{"compound": "a-InGaZnO4 cooled at a rate of 270 × 10¹² K/s", "system": "O atom (bonded to 2 In, 1 Ga and 1 Zn; 3.34 Å from the defect) at an O vacancy (charge 0; the missing O was bonded to 3 In and 1 Ga; nearest metals In at 1.5 Å, In at 2.1 Å, In at 2.4 Å, Ga at 2.8 Å and In at 3.7 Å)", "method": "HSE06 on r²SCAN geometries", "remark": "such values missed their lab check; a learned potential made the glass", "¹⁷O quadrupole coupling constant (C_Q) [MHz]": 3.40}